DFT results

With ωB97M-V//r²SCAN+rVV10, we obtain for the reaction Ru(tmm)(CO)3 → Ru(tmm)(CO)2* + CO (Ru(tmm)(CO)3 = tricarbonyl(trimethylenemethane)ruthenium) on bare noncrystalline HfO2 (supercell area of 1.19 nm²) (remark: not checked against measurements; one patch of a glass that a learned potential made) a reaction energy to the adsorbed products, relative to the separated reactants of -0.86 eV, an overall reaction energy, separated reactants to separated products of -0.47 eV and a by-product desorption energy of 0.39 eV.